Computed values

Li2MgMn3O8 (R-3m), neutral missing O atom (next to 1 Li and 3 Mn), supercell size: 28 atoms
functional: r2SCAN meta-GGA
M_tot per cell: 18 Bohr magnetons
largest local magnetic moment (spin contribution): 2.879 Bohr magnetons

defect stannite zinc gallium sulfide, (101) face, t_film = 18.6 Å
functional: DFT (PBEsol)
ionisation energy: 6.27 eV

La2Co2O3Se2 (I4/mmm), (100) face, t_film = 6.0 Å
functional: DFT-LDA
remark: not the ground state
magnetic moment per atom: 0.31 Bohr magnetons per atom

RhNiAs (P4/nmm), neutral As-on-Ni antisite defect, 24-atom simulation cell, with respect to the elemental phases
functional: DFT (PBEsol)
ΔE_f: 3.68 eV